First-principles data

tetragonal NiIrY2B2N2 (No. 115), neutral Y interstitial, 32-atom supercell, elemental reference states by DFT-LDA (remark: doubtful: it includes the strain energy of another functional's geometry) → formation enthalpy 6.82 eV
hexagonal HfN (No. 194), neutral Hf vacancy, N-rich limit, 36-atom supercell by PET-MAD-S 1.6 (machine-learned potential) → formation enthalpy -0.44 eV